Simulation summary

[B3LYP-D4/C-PCM] first intermediate in H3PO4-induced Ta–O bond rupture in water for a TaO(OH)2–OTaO(OH)2 cluster representing Ta2O5, 1 further explicit water, etchant at 1 mol/L, a path on which the metal first binds the new group; at this point: with the bond whole and a new group other than water on the metal: Ta-O distance (bond to the leaving group) = 1.997 Å
[ωB97X-D3(BJ)] gas-phase protolysis TaH3Cp2 + CH3C(O)OH → TaH2(CH3C(O)O)Cp2 + H2: Ta-O distance (new bond in the first product) = 2.15 Å, Ta-O Mayer bond order (new bond in the first product) = 0.76, Hirshfeld charge on the Ta in the first product = 0.41 e, H-H distance (new bond in the second product) = 0.76 Å, H-H Mayer bond order (new bond in the second product) = 1.00
[B3LYP-D4/C-PCM] transition state 1 in the aqueous-phase Ta–O scission of the Ta2O5 model cluster TaO(OH)2-OTaO(OH)2 by NH3, 3 further explicit waters, etchant at 1 mol/L, a path on which the metal first binds the new group; at this point: Ta-N forms and H transfer: Ta-O distance (bond to the leaving group) = 2.107 Å, magnitude of the imaginary frequency = 131 cm-1, Ta-N distance (forming bond) = 3.085 Å, angle between the forming bond and the bond to the leaving group = 63 degrees